Simulation summary

r²SCAN with HSE06 band edges predicts that largely disordered AlNi on amorphous Al2O3 with 7 O/nm² between them (remark: a learned potential made the glass; doubtful) has a hole barrier of 3.944 eV.